VIr2Al8 in Immm, (123) surface
functional: r2SCAN
WF: 4.57 eV